Simulation summary

Q: What does r²SCAN give for the (100) surface of HfNi7As2 in I4/mmm (3.7 Å film)?
A: The average DOS within approximately ±0.2 eV of the Fermi level is 0.390 states/eV per atom.

Q: What does HSE give for a Si-on-N substitution (site 3 of 7) in Ga₂In₂Sc₃N₇ in R3m, rhombohedral (x_Si = 14.3%)?
A: The calculated E_LUMO − E_HOMO is 0.000 eV.

Q: What does r²SCAN+SOC give for the In₃RhIr₂Mg₃(101̄0) surface in P6̄2m, hexagonal (19.9 Å thick)?
A: The average DOS within approximately ±0.2 eV of the Fermi level is 0.422 states/eV per atom.

Q: What does HSE give for Ga₄₀Mo₈Ge in R3̄, rhombohedral?
A: The calculated E_LUMO − E_HOMO is 0.000 eV.

Task: estimate the AM05 result for Ir substituting for Zn in ZnO2 in Pa-3 (1 in 8).
Answer: cell spin magnetic moment 0.996 μB and maximum local spin moment 0.074 μB

Q: What does WC give for the In₂Ag₃Au₃(112̄0) surface in P3m1, trigonal (4.4 Å thick) (remark: doubtful)?
A: The average DOS within approximately ±0.2 eV of the Fermi level is 0.408 states/eV per atom.

Q: What does r²SCAN give for a neutral Fe-site vacancy (site 3 of 4) in Ni₇Co₅Fe₄ in P2/m, monoclinic (vs. pure elements, 32 atoms/cell)?
A: The formation energy E_f is 2.25 eV.

Task: estimate the GGA-PBEsol result for AuPtCa₂ in P4/mmm, tetragonal.
Answer: wavenumber of the lowest-lying optical phonon at the Brillouin zone centre (negative if imaginary) 62.30 1/cm

Q: What does GGA-PBEsol give for a neutral Al vacancy (next to 3 Co and 3 Cu) in Hf2CoCu3Al2 in P3m1 (32-atom cell, from the pure elements)?
A: The formation energy E_f is 3.47 eV.

Task: estimate the r²SCAN result for YCuAl in P-62m.
Answer: average DOS within approximately ±0.4 eV of the Fermi level 0.505 states/eV per atom

Q: What does HSE give for Ga substituting for In in InAl4Te7 in Pmn21 (1 in 4)?
A: The calculated largest E_g near the Fermi energy is 1.544 eV and the calculated E_LUMO − E_HOMO is 0.000 eV.

Task: estimate the HSE result for the GaRh₂V(110) surface in P4/mmm, tetragonal (7.9 Å thick).
Answer: WF 4.72 eV

Task: estimate the r²SCAN result for a neutral Ba-site vacancy (site 1 of 2) in Au₂PtIrBa₆ in R3, rhombohedral (supercell of 30 atoms).
Answer: mean outward displacement of first-shell atoms from the defect site -0.112 Å and largest displacement of a host atom 1.032 Å

Task: estimate the r²SCAN result for Pt₂LaMg₂ in I4/mmm, tetragonal.
Answer: enthalpy of formation -0.97 eV atom⁻¹

Q: What does r²SCAN give for a neutral O interstitial in Al in Fm-3m (27-atom cell) (remark: doubtful: the k-mesh, or the interpolation on it, may be too coarse)?
A: The average DOS within approximately ±0.4 eV of the Fermi level is 0.345 states/eV per atom.

Task: estimate the GGA-PBEsol result for a neutral Te-site vacancy (site 3 of 4) in a sheet of ReTe₂ (rhenium ditelluride) (supercell of 36 atoms, under tellurium-rich conditions).
Answer: formation energy E_f 2.52 eV

Task: estimate the GGA-PBEsol result for the TaBa₂S₂Se₂(100) surface in I4/mmm, tetragonal (11.9 Å thick).
Answer: WF 3.45 eV

Q: What does r²SCAN+rVV10 give for Ruddlesden-Popper Fe₂Sr₃O₆ (remark: not the ground state)?
A: The cell volume per atom is 13.6 Å3/atom.

Task: estimate the GGA-PBEsol result for the SnPtMg₂(0001) surface in P6₃/mmc, hexagonal (12.6 Å thick) (remark: doubtful).
Answer: average DOS within approximately ±0.2 eV of the Fermi level 0.298 states/eV per atom

Task: estimate the r²SCAN result for A15 Mo3Ge in Pm-3n.
Answer: a-axis length 4.934 Å
Experimentally, Mo3Ge (Pm-3n) has a = 4.932 Å (β-W type).

Q: What does PET-OMat-S (machine-learned potential) give for ordered Ta₀.₂₅Nb₀.₇₅Cr₂ in P4̄m2, tetragonal?
A: The polycrystalline transverse sound velocity is 2.713 km s⁻¹ and the elastic-constant Debye temperature T_D is 378.0 K.

Q: What does GGA-PBEsol give for a neutral Sn-site vacancy (site 1 of 2) in Sn₂AuSb in R3m, rhombohedral (vs. pure elements, 28 atoms/cell) (remark: doubtful)?
A: The formation energy E_f is 0.49 eV.

Q: What does r²SCAN give for AuPd in Pmma, orthorhombic?
A: The a-axis length is 4.708 Å, the lattice constant b is 2.845 Å and the unit-cell edge length c is 4.846 Å.

Task: estimate the DFT-LDA result for the Ca₂PN₃(001) surface in Cmce, orthorhombic (16.8 Å thick).
Answer: ionization energy 4.45 eV